Calculated properties

When RuCu [P-3m1] is calculated with r2SCAN, the density is 10.67 g/cm³, the energy above competing phases is 148 meV/atom, the cohesive energy is 4.95 eV/atom and the states at Fermi level is 0.78 per eV per atom.
We ran r2SCAN on Ti4Cr2Ge5 [Ibam, orthorhombic] and found that its density is 6.57 g/cm³, its energy above competing phases is -9 meV/atom, its cohesive energy is 4.59 eV/atom and its states at Fermi level is 0.59 per eV per atom.
When Hf2TaC [P-1] is calculated with r2SCAN, the density is 13.60 g/cm³, the energy above competing phases is 51 meV/atom, the cohesive energy is 7.61 eV/atom and the states at Fermi level is 0.65 per eV per atom.
When Fe8AsS7 [P4mm, tetragonal] is calculated with r2SCAN, the density is 3.93 g/cm³, the energy above competing phases is 40 meV/atom, the cohesive energy is 4.26 eV/atom and the states at Fermi level is 0.53 per eV per atom.
We ran r2SCAN on Nd2MnTiO6 [P21/c, monoclinic] and found that its density is 6.54 g/cm³ and its energy above competing phases is -15 meV/atom.
When In5AsP4 [P-4m2] is calculated with r2SCAN+rVV10, the density is 4.94 g/cm³, the energy above competing phases is 2 meV/atom and the cohesive energy is 3.40 eV/atom.
We ran r2SCAN on Sr2C3 [C2/m, monoclinic] and found that its density is 4.03 g/cm³ and its cohesive energy is 5.46 eV/atom.
In experiments on HfAl (Bf type, Cmcm), the density is 8.97 g/cm³ (powder, directly measured density). We ran r2SCAN on HfAl [P4/mmm, tetragonal] and found that its density is 9.17 g/cm³, its cohesive energy is 5.37 eV/atom and its states at Fermi level is 0.649 per eV per atom.
We ran r2SCAN on Ca2Pd2O5 [R-3m] and found that its density is 5.04 g/cm³, its energy above competing phases is 293 meV/atom, its cohesive energy is 4.48 eV/atom and its states at Fermi level is 0.44 per eV per atom.
We ran r2SCAN on YSnRuO6 [P-31c, trigonal] and found that its density is 5.84 g/cm³, its energy above competing phases is 40 meV/atom and its cohesive energy is 5.53 eV/atom.
When HfGeF8 [Cmmm, orthorhombic] is calculated with r2SCAN+rVV10, the density is 5.67 g/cm³ and the cohesive energy is 5.06 eV/atom.
As measured, Bi2Te3 (R-3m) has a cohesive energy of 2.34 eV per atom (heats of formation). As measured, Bi2Te3 (tellurobismuthite, Bi2Te2S type, R-3m) has a density of 7.862 g/cm³ (298 K, X-ray diffraction). We ran r2SCAN+rVV10 on Bi2Te3 [C2/m] and found that its density is 7.67 g/cm³, its energy above competing phases is 66 meV/atom and its cohesive energy is 2.72 eV/atom.
When Co2AlGe [P-6m2, hexagonal] is calculated with r2SCAN, the density is 7.29 g/cm³, the energy above competing phases is 238 meV/atom, the cohesive energy is 4.31 eV/atom and the states at Fermi level is 0.37 per eV per atom.
When Y3MgSn2 [Cmcm, orthorhombic] is calculated with r2SCAN, the density is 5.26 g/cm³, the energy above competing phases is 75 meV/atom, the cohesive energy is 4.11 eV/atom and the states at Fermi level is 0.39 per eV per atom.
We ran r2SCAN+rVV10 on Cu2PF [P1] and found that its density is 5.55 g/cm³, its energy above competing phases is 72 meV/atom, its cohesive energy is 4.02 eV/atom and its states at Fermi level is 0.26 per eV per atom.
We ran r2SCAN on KTa50Te10 [I4/m, tetragonal] and found that its density is 13.14 g/cm³, its energy above competing phases is 33 meV/atom, its cohesive energy is 7.04 eV/atom and its states at Fermi level is 0.80 per eV per atom.